Simulation summary

Crystal & System & Functional & Remark & Initial-state indium 1s core-electron binding energy minus its mean value in the film without defects [eV] & In 1s binding energy shift without final-state effects, relative to the same atom in the absence of the defect [eV] \\
\hline
am-InGaZnO4 & In atom (bonded to 5 O; 3.87 Å from the defect) at interstitial H (charge +1; as a hydroxyl; nearest metals Zn at 2.3 Å, Zn at 2.4 Å, Zn at 2.5 Å, In at 2.5 Å and In at 2.7 Å) & r2SCAN meta-GGA & not checked against measurements; a learned potential made the glass; without the cell's charged background, about 0.2 eV higher per unit of positive charge; with the core hole its sign may differ & 0.34 & 0.05 \\